amorphous Ga-Zn-O with Ga:Zn = 1:1, O atom (bonded to 2 Ga and 2 Zn; to 1 Ga and 2 Zn without the defect; 3.14 Å from the defect) at an O vacancy (charge +2; the missing O was bonded to 2 Ga and 1 Zn; nearest metals Zn at 1.8 Å, Ga at 2.0 Å, Ga at 2.4 Å, Ga at 3.0 Å and Zn at 3.2 Å)
functional: LAK on r²SCAN geometries
remark: such values missed their lab check; a learned potential made the glass
¹⁷O quadrupole coupling C_Q (eQV_zz/h): 2.35 MHz

a-In–Ga–Zn–O with cation ratio In:Ga:Zn = 4:1:1, O atom (bonded to 2 In and 1 Ga; 3.93 Å from the defect) at interstitial H (charge -1; as H on metal; nearest metals Ga at 1.6 Å, In at 2.8 Å, In at 3.1 Å, In at 3.3 Å and Ga at 3.3 Å)
functional: DFT-r2SCAN
remark: such values missed their lab check; a learned potential made the glass; usually not the lowest form at this charge
¹⁷O quadrupole coupling C_Q (eQV_zz/h): 3.75 MHz
quadrupolar asymmetry parameter ηQ: 0.45

amorphous In-Zn-O with In:Zn = 1:3, O atom (bonded to 2 In and 2 Zn; 3.37 Å from the defect) at an O vacancy (charge +2; the missing O was bonded to 1 In and 3 Zn; nearest metals Zn at 2.1 Å, Zn at 2.1 Å, In at 2.5 Å, Zn at 2.8 Å and In at 3.3 Å)
functional: HSE06 on r²SCAN geometries
remark: such values missed their lab check; a learned potential made the glass
¹⁷O quadrupole coupling C_Q (eQV_zz/h): 3.92 MHz

amorphous In-Zn-O with In:Zn = 1:2, O atom (bonded to 2 In and 2 Zn; 3.16 Å from the defect) at interstitial H (charge -1; as a hydroxyl; nearest metals Zn at 2.5 Å, Zn at 2.6 Å, Zn at 2.7 Å, Zn at 2.8 Å and Zn at 2.9 Å)
functional: HSE06 on r²SCAN geometries
remark: such values missed their lab check; a learned potential made the glass; it may ionize in a larger cell; metals trap two of the electrons, and in HSE06 such forms are almost never as stable as charge +1; includes a lasting rearrangement of the glass; the sign means little, as η is near 1
¹⁷O quadrupole coupling C_Q (eQV_zz/h): -3.29 MHz

amorphous In-Ga-O with In:Ga = 1:2, O atom (bonded to 3 Ga; 3.76 Å from the defect) at interstitial H (charge -1; as a hydroxyl; nearest metals In at 2.5 Å, In at 2.5 Å, Ga at 2.5 Å, Ga at 2.6 Å and In at 2.6 Å)
functional: DFT-r2SCAN
remark: such values missed their lab check; a learned potential made the glass; metals trap two of the electrons, and in HSE06 such forms are almost never as stable as charge +1
¹⁷O quadrupole coupling C_Q (eQV_zz/h): 4.19 MHz
quadrupolar asymmetry parameter ηQ: 0.46

a-In–Ga–Zn–O with cation ratio In:Ga:Zn = 2:3:1, O atom (bonded to 1 In, 1 Ga and 1 Zn; 1.94 Å from the defect) at interstitial H (charge +1; as a hydroxyl; nearest metals Ga at 2.5 Å, In at 2.6 Å, In at 2.6 Å, In at 2.8 Å and Zn at 3.2 Å)
functional: LAK on r²SCAN geometries
remark: such values missed their lab check; a learned potential made the glass; includes a lasting rearrangement of the glass
¹⁷O quadrupole coupling C_Q (eQV_zz/h): -4.86 MHz

amorphous Ga-Zn-O with Ga:Zn = 1:2, O atom (bonded to 1 Ga and 2 Zn; 2.61 Å from the defect) at interstitial H (charge -1; as a hydroxyl; nearest metals Zn at 2.4 Å, Zn at 2.4 Å, Ga at 2.5 Å, Zn at 2.9 Å and Zn at 3.1 Å)
functional: HSE06 on r²SCAN geometries
remark: such values missed their lab check; a learned potential made the glass; metals trap two of the electrons, and in HSE06 such forms are almost never as stable as charge +1; includes a lasting rearrangement of the glass
¹⁷O quadrupole coupling C_Q (eQV_zz/h): 5.07 MHz

amorphous In-Ga-Zn oxide (In:Ga:Zn = 2:1:3), O atom (bonded to 1 In and 2 Ga; 1.85 Å from the defect) at an O vacancy (charge +2; the missing O was bonded to 2 Ga and 1 Zn; nearest metals Ga at 1.4 Å, Zn at 2.2 Å, Ga at 2.5 Å, Zn at 2.7 Å and Zn at 2.8 Å)
functional: LAK on r²SCAN geometries
remark: such values missed their lab check; a learned potential made the glass; includes a lasting rearrangement of the glass
¹⁷O quadrupole coupling C_Q (eQV_zz/h): 4.75 MHz